First-principles data

compound  symmetry  case  functional  remark  valence band maximum below the vacuum level [eV]
ZrBeSi  P63/mmc  (11-20) surface, 7.4 Å film  HSE  doubtful: the k-points may have missed a band edge, or a crossing of bands  4.51
(010)-oriented YScN₂ surface  C2/m  5.0 Å slab  GGA-PBEsol  -  3.12
(100)-oriented Ga₂AlP₃ surface  I4̄m2  7.7 Å slab  GGA-PBEsol  -  5.50
Pb₆SnGeI₁₆  -  two-dimensional structure  r2SCAN+D3(BJ)  -  6.08